Formula; Symmetry; System; Functional; Remark; Result
tetragonal YbZn11; I4_1/amd, #141; Yb_Zn⁰ center (site 1 of 3), supercell size: 24 atoms, chemical potential limit: Yb-rich; HSE06; doubtful: it includes the strain energy of another functional's geometry; formation enthalpy 0.88 eV
triclinic RuPt5Ag4Cu4; P1, #1; -; optB88-vdW; -; average DOS within approximately ±0.4 eV of the Fermi level 0.624 states/eV per atom